Computed values

Rb2SbCl6 [P4/mmm, No. 123] by r²SCAN+D3 -> magnetic moment 0.00 μB per atom
GaInPd2 [P4/mmm, No. 123] by DFT (r2SCAN) -> magnetic moment 0.00 μB per atom
KSbF6 [I4/m, No. 87] by PBE0 -> magnetic moment 0.00 μB per atom
PbCa3H2 [Cmcm, No. 63] by DFT (PBE) -> magnetic moment 0.00 μB per atom
Pt3Y5 [P6_3/mcm, No. 193] by DFT (r2SCAN) -> magnetic moment 0.00 μB per atom
Pt4La2Ge3P [P4mm, No. 99] by DFT (r2SCAN) -> magnetic moment 0.00 μB per atom
NbTl3Te4 [I-43m, No. 217] by DFT (r2SCAN) -> magnetic moment 0.00 μB per atom
ZrAg2Cs2Te4 [C222, No. 21] by DFT (PBE) -> magnetic moment 0.00 μB per atom
NdNi2Si2 [I4/mmm] by DFT (r2SCAN) (remark: 4f moments left out) -> magnetic moment 0.00 μB per atom
CoGeF8 [P-1] by r²SCAN+U -> magnetic moment 0.00 μB per atom
TiCo2Mg4O8 [I4/mmm, No. 139] by r²SCAN+U -> magnetic moment 0.00 μB per atom
NiGdP [P6_3/mmc, No. 194] by DFT (r2SCAN) -> magnetic moment 2.42 μB per atom
Si2O3Cl2 [I213] by DFT (r2SCAN) -> magnetic moment 0.00 μB per atom
PtAg2Cl6 [P-31m, No. 162] by DFT-LDA -> magnetic moment 0.00 μB per atom
NbKCl6 [C2/c, No. 15] by r²SCAN+rVV10 -> magnetic moment 0.00 μB per atom
FeMnGe3 [P3m1, No. 156] by DFT (PBE) -> magnetic moment 0.00 μB per atom
In2Se3 [I4_1/amd, No. 141] by r²SCAN+rVV10 -> magnetic moment 0.00 μB per atom
NaH [P6_3/mmc, No. 194] by DFT (r2SCAN) -> magnetic moment 0.00 μB per atom
MoRb3I3Br3 [P6_3, No. 173] by r²SCAN+rVV10 -> magnetic moment 0.00 μB per atom
Mg9Bi10 [R3m] by r²SCAN+rVV10 -> magnetic moment 0.00 μB per atom
ScAgTe2 [R-3m, No. 166] by r²SCAN+rVV10 -> magnetic moment 0.00 μB per atom
Mg3SbAs [P2_1/m, No. 11] by r²SCAN+rVV10 -> magnetic moment 0.00 μB per atom
Ni2In-type NiMnGe by r²SCAN+rVV10 -> magnetic moment 0.00 μB per atom
KCuThC3N6 [P6_3, No. 173] by r²SCANh -> magnetic moment 0.00 μB per atom